Calculated properties

[PET-OMAD-S (machine-learned potential)] Ga2PSb in #160, neutral Li_i, 32-atom cell, from the pure elements: defect formation enthalpy ΔHf = -0.41 eV
[r2SCAN+rVV10] NaFeAs in P4/nmm, neutral Na-on-As antisite, 24-atom cell, from the pure elements (remark: doubtful: it includes the strain energy of another functional's geometry): defect formation enthalpy ΔHf = 2.15 eV
[PBE] willemite-II Si3N4 in I-43d, neutral Si vacancy, 28-atom cell, N-rich: defect formation enthalpy ΔHf = 7.80 eV
[PBEsol] tetragonal WSi2 in #139, Ga_Si, 1 in 18: cell length a = 3.205 Å, unit-cell edge length c = 7.861 Å, ⟨d⟩ from the doped site to its 10 NNs = 2.639 Å, volume change per atom = 0.620 %
[PBE] TiAl in #12: density of states within about 0.2 eV of the Fermi energy = 0.662 states/eV per atom, average electron speed at the Fermi level = 3.229 10⁵ m/s
[LDA] Mg5CdO6(100) slab in #12, 13.9 Å film: ionization potential = 4.78 eV
[BLYP] inverse perovskite Ca3PbO, Mn_Pb, 1 in 8 (remark: doubtful: it includes the strain energy of another functional's geometry): ΔE_sub = 3.49 eV
[PBE] GaBP2 in #160: volume per atom = 16.1 Å³ per atom